Computed values

Formula	Case	Method	Remark	ΔE_seg from a substitutional site in bulk NiSi (negative = attractive) [eV]
Co substitution for Ni at the (101) TB in MnP-type NiSi	Ni substitutional site, 1.7 Å off the boundary plane, 1 solute/1.01 nm²	r2SCAN	not checked against measurements	0.08
Al substituting for Si at the coincidence interface of Pnma NiSi(010) with Ta-terminated WC-type TaN(0001)	substituting on the most compressed Si site, one solute atom per 1.42 nm², matched at 5:19 surface cells, rotated by 7.4°, TaN strained by 3.5% and -3%	r2SCAN	not checked against measurements; an idealized interface, with no sites tried inside the TaN	0.61